DFT results

At the r2SCAN level, Nb5Ga (P2/m) (+1.5% uniaxial strain along [100], other dimensions held) shows a lowest zone-center optical phonon frequency (negative if imaginary) of 95.38 cm^-1.
At the r2SCAN level, Sr2Zn3NiSi4N2 (C222) shows a volume of 16 Å³ per atom.